DFT (r2SCAN) run on tetragonal Hf2MoPd (110) (P4/mmm), slab thickness = 9.3 Å finished: work function Φ = 4.24 eV
DFT (r2SCAN) run on hexagonal RhNiP (10-10) (P-62m), slab thickness = 15.3 Å finished: work function Φ = 4.95 eV
DFT (PBEsol) run on tetragonal CaNbIr2Al (100) (I-4m2), slab thickness = 4.1 Å finished: work function Φ = 3.82 eV
hybrid DFT (HSE06) run on HfPd2Au6, (100)-oriented slab, thickness t ≈ 12 Å (ordered-cell indices), Cu substitution at the outermost Au sites finished: work function Φ = 4.44 eV
HSEsol run on tetragonal Y5PtS4 (100) (I4/mmm), slab thickness = 7.8 Å finished: work function Φ = 3.03 eV
DFT (PBEsol) run on tetragonal Nb5W4Al (101) (P4/mmm), slab thickness = 12.7 Å finished: work function Φ = 3.96 eV
DFT (r2SCAN) run on TiSi2-type RuAl2 (001), slab thickness = 4.4 Å (remark: doubtful) finished: work function Φ = 4.56 eV
hybrid DFT (HSE06) run on orthorhombic V4WRu (100) (Cmmm), slab thickness = 8.4 Å finished: work function Φ = 4.74 eV
r2SCAN+rVV10 run on orthorhombic CaMg5Cu2 (010) (Immm), slab thickness = 12.3 Å finished: work function Φ = 3.44 eV
DFT (LDA) run on rhombohedral FeCoNi3 (11-20) (R3m), slab thickness = 7.4 Å finished: work function Φ = 4.25 eV
DFT (r2SCAN) run on tetragonal LaCoGe3 (100) (I4mm), slab thickness = 8.6 Å finished: work function Φ = 4.02 eV
hybrid DFT (HSE06) run on tetragonal Ir2AuSi2 (101) (I4/mmm), slab thickness = 6.9 Å finished: work function Φ = 4.47 eV